Computed values

At the LC-ωPBE-D3(BJ)/SMD//B3LYP-D4 level, the aqueous cleavage of the In-O bond of In(OH)2(H2O)-OSi(OH)3 (a cluster model of a silicate of In) by HCl (3 further explicit waters, etchant at 1 mol/L, its parts already together, a path on which the metal first binds the new group) (remark: this method missed its lab check; the metal has fewer neighbors than in many solids, so may react far more easily than its film; the metal may hold too few waters; ωB97M-V's barriers on metals are below measured ones; forms with a further bridge, which can be much lower, were left out) shows a Gibbs free energy of activation ΔG‡ at 25 °C for the greatest climb from the reactants or any previously reached minimum of 28.9 kJ mol⁻¹ and a decadic logarithm of the Eyring–Polanyi rate per bond in s⁻¹ at 25 °C with the pre-formed etchant complex at 1 mol dm⁻³ of 7.7.

According to r²SCAN on HSE06 geometries, N_O–N_O in zircon (ZrSiO4) (charge -1, spin 1/2, about C1 symmetry, nucleus: Zr with 7 O at 2.13 to 2.30 Å and 1 N at 2.16 Å, 2.16 Å from the atom with the most spin) (remark: this charge is never the stable one; the sign means little, as η is near 1) has a ⁹¹Zr quadrupole coupling constant CQ of -29.3 MHz.

According to harmonic transition-state theory on r²SCAN+rVV10//rev-vdW-DF2, the reaction CoCp(CO)2* → CoCp(CO)* + CO* on Si-terminated CoSi2(111) precovered with 6.1 Co per nm² (1.49 nm² cell) (remark: the same calculation in rev-vdW-DF2 missed its lab check on clean surfaces' barriers; may include the slab's own magnetism; may be too fast, as any rise to the separated fragments isn't counted) has a base-10 logarithm of the reactive sticking coefficient at 300 °C of 0.0.

At the HSE06 on r²SCAN geometries level, an H that isn't a hydroxyl's at an O vacancy holding one H (charge 0; with one electron trapped on metals) in amorphous 10:1:1 indium-gallium-zinc oxide (remark: not checked against measurements; a learned potential made the glass; such forms are almost never the stable ones; most sites may ionize in a larger cell; some sites have a separate and much higher structure than the next lower charge's) shows an average isotropic ¹H hyperfine coupling constant over 6 sites of 68 MHz, a minimum isotropic ¹H hyperfine coupling constant over 6 sites of 9.0 MHz, a max. a_iso(¹H) over 6 sites of 280 MHz and a standard deviation (1σ) of the ¹H isotropic hyperfine coupling constant over 6 sites of 105 MHz.

At the DFT (r2SCAN) level, a Ga atom (with a share of the trapped electrons; neighbours O at 1.88, 1.95 and 1.97 Å; nearest metal In at 2.64 Å; 4.63 Å from the defect) at interstitial H (charge -1; as a hydroxyl; nearest metals Zn at 2.6 Å, Zn at 2.6 Å, In at 2.6 Å, In at 2.6 Å and Ga at 2.7 Å) in amorphous In-Ga-Zn oxide (In:Ga:Zn = 5:1:3) (remark: not checked against measurements; a learned potential made the glass; metals trap two of the electrons, and in HSE06 such forms are almost never as stable as charge +1; includes a lasting rearrangement of the glass; without the cell's charged background, about 0.2 eV higher per unit of positive charge; with the core hole its sign may differ) shows an initial-state Ga 1s core-level binding energy shift relative to the Ga average in the defect-free film of 0.58 eV and an initial-state gallium 1s core-electron binding energy minus that of the same atom without the defect of 0.10 eV.

According to TASK on r²SCAN geometries, SiC (polytype 3C, space group F-43m, dopant Mg, C-site dopant occupancy 3.12%, concentration 1.5×10²¹ cm⁻³) (periodic array of neutral dopants, at the undoped r2SCAN lattice, site symmetry 3m, no spin-orbit coupling) (remark: not checked against measurements; another form is close in energy, and other methods may prefer it) has a VBM shift upon doping, with host-core alignment of -0.189 eV, a valence-band-edge spectral weight after doping of 78 %, a Mg-projected weight of the valence-band edge of 0.3 %, a CBM energy of the doped crystal relative to the pristine CBM, after alignment at the host cores of 0.016 eV, a retained spectral weight at the conduction band minimum (CBM) of 80 % and a magnesium character of the conduction band edge of 3.0 %.

According to DFT (r2SCAN), an O atom (bonded to 2 In, 1 Ga and 1 Zn; 3.59 Å from the defect) (the lower in coupling of 2 such) at an O vacancy holding two H (charge +2; as one H on metal and a hydroxyl; the missing O was bonded to 1 In and 2 Ga; nearest metals Ga at 1.9 Å, In at 2.1 Å, Ga at 2.5 Å, In at 3.1 Å and Ga at 3.5 Å) in amorphous In-Ga-Zn oxide (In:Ga:Zn = 2:3:1) (remark: such values missed their lab check; a learned potential made the glass) has a NQCC C_Q for ¹⁷O of -2.87 MHz and an asymmetry ηQ of the quadrupole coupling tensor of 0.41.

At the DLPNO-CCSD(T)/CBS//B3LYP-D4 plus ωB97M-V/SMD solvation level, the aqueous-phase water attack that cleaves the Si-C bond of a low-k carbon-doped oxide model (the Si(OH)3-CH3 cluster) (2 further explicit waters, in pure water, direct path with no adduct) (remark: this method missed its lab check) shows a reactant-complex free energy at 25 °C, referenced to the free reactants of 16.3 kJ mol⁻¹, a Gibbs energy of the transition state relative to the separated reactants (Si-O forms, Si-C breaks and 3 H transfers, 25 °C) of 229.5 kJ mol⁻¹ and a free energy of the product complex with respect to the isolated reactants at 25 °C of -75.2 kJ mol⁻¹.

At the LC-ωPBE-D3(BJ)/SMD//B3LYP-D4 level, the cleavage of the Ti–O bond by aqueous OH⁻ in the Ti(OH)2F-OTi(OH)3 cluster model of TiO2 (3 further explicit waters, etchant at 1 mol/L, hydrolysis) (remark: this method missed its lab check; the change with temperature is unreliable; the metal has fewer neighbors than in many solids, so may react far more easily than its film; the metal may hold too few waters; ωB97M-V's barriers on metals are below measured ones; forms with a further bridge, which can be much lower, were left out) shows a per-bond log10 TST rate (rate in s⁻¹) for 1 M etchant at T = 80 °C of 7.5.

At the hybrid DFT (HSE06) level, an O vacancy holding one H (charge 0; as H on metal; the missing O was bonded to 3 Ga; nearest metals Ga at 1.5 Å, Ga at 2.0 Å, Ga at 3.0 Å, Ga at 3.2 Å and Ga at 3.3 Å) in Ga2O3 in the amorphous phase (remark: not checked against measurements; a learned potential made the glass) shows a ΔE vs. the mean of the q+1 and q−1 charge states (state q never stable if ΔE > 0) of 1.11 eV.

At the PBEsol (partly with r²SCAN force constants) + T-matrix and Boltzmann transport level, the Na_i defect in ZnO (charge +1, no free-carrier scattering, 1e20 defects/cm³, averaged over directions) (remark: the same calculation in r2SCAN missed its lab check on dopants that give free carriers; the defect's scattering is probably a little low) shows a phonon thermal conductivity kph at 300 K for a Casimir length of 20 nm of 8.08 W m-1 K-1, a phonon thermal conductivity kph at 300 K for a Casimir length of 100 nm of 14.3 W m-1 K-1 and a phonon thermal conductivity kph at 300 K for a Casimir length of 1000 nm of 23.3 W m-1 K-1.

At the HSE06 on r²SCAN geometries level, an In atom (bonded to 6 O; 3.97 Å from the defect) at an O vacancy holding one H (charge -1; as H on metal; the missing O was bonded to 1 In, 1 Ga and 1 Zn; nearest metals In at 1.9 Å, Ga at 2.0 Å, Zn at 2.4 Å, In at 2.5 Å and Ga at 3.0 Å) in amorphous 3:2:1 indium-gallium-zinc oxide (remark: such values missed their lab check, which had only other elements; a learned potential made the glass; it may ionize in a larger cell; metals trap two of the electrons, and in HSE06 such forms are almost never as stable as charge +1; includes a lasting rearrangement of the glass; the sign means little, as η is near 1) shows a ¹¹⁵In quadrupolar coupling constant C_Q of -219 MHz.